Simulation summary

compound, space group, case, functional, formation energy ΔEf with the Fermi level at the center of the bandgap [eV]
KCuZrS3, Cmcm, "K on Cu's site, in the growth that favours it most", r²SCAN with HSE06 band edges, 3.45